MACE-MPA-0 (machine-learned potential) gives stannite Cu2CdSnTe4 a formation enthalpy of -0.25 eV per atom.
LDA predicts that delta-Sb2Te (applied [11-20]–[1-100] shear of +4.5%) has a mean density of states in a window of roughly ±0.2 eV centred on EF of 0.088 states/eV per atom.
HSE gives BaLaCuS2Se in Cmcm, No. 63 ((100) biaxial strain, ε = -1.5%) a calculated VBM–CBM gap of 2.26 eV.
HSE gives HfAuGeSi in P4/nmm a mean density of states in a window of roughly ±0.2 eV centred on EF of 0.326 states/eV per atom.